SrLaBi intermetallic (Imm2) by r2SCAN → density of electronic states g(E) within roughly 0.4 eV on either side of the Fermi level 1.000 states/eV per atom, mixing energy relative to Sr2Bi and La2Bi in the I4/mmm structure 112.4 meV atom⁻¹
Ti3RuOs2 intermetallic (P-3m1) by TPSS → density of electronic states g(E) within roughly 0.4 eV on either side of the Fermi level 0.233 states/eV per atom, mixing energy relative to TiOs and TiRu in the Pm-3m structure -0.568 meV atom⁻¹
RhAl intermetallic (R-3m) by PBE (remark: doubtful) → density of electronic states g(E) within roughly 0.4 eV on either side of the Fermi level 0.308 states/eV per atom
hafnium niobium boride (Hf3NbB8) (P6/mmm) by RPBE → density of electronic states g(E) within roughly 0.4 eV on either side of the Fermi level 0.172 states/eV per atom
Ag by PW91 → density of electronic states g(E) within roughly 0.4 eV on either side of the Fermi level 0.272 states/eV per atom, direction-averaged Drude plasma frequency 8.992 eV, bulk resistivity × MFP, directional mean 8.691 10⁻¹⁶ Ω m² [expt.: plasma energy = 9.2 eV (Drude fit with constant interband permittivity)]
Ru4SiTi3 (Im-3m) by PBEsol → density of electronic states g(E) within roughly 0.4 eV on either side of the Fermi level 0.183 states/eV per atom, shear modulus (VRH average) 128.0 GPa, Young's modulus (Voigt–Reuss–Hill average) 327.8 GPa, frequency of the highest optical mode at Γ in the computed cell 320.1 cm-1, mixing energy relative to TiRu and SiRu in the Pm-3m structure -78.95 meV atom⁻¹, polycrystalline Poisson's ratio ν (Hill average) 0.280
TiRh3 (Pm-3m) by rSCAN → density of electronic states g(E) within roughly 0.4 eV on either side of the Fermi level 0.835 states/eV per atom
Sc4SeN3 (Pm-3m) by PBE → density of electronic states g(E) within roughly 0.4 eV on either side of the Fermi level 0.166 states/eV per atom, shear modulus (VRH average) 108.8 GPa, Young's modulus (Voigt–Reuss–Hill average) 262.4 GPa, polycrystalline Poisson's ratio ν (Hill average) 0.206, longitudinal sound speed in the polycrystalline material 8.078 km/s, shear sound speed (polycrystalline) 4.913 km/s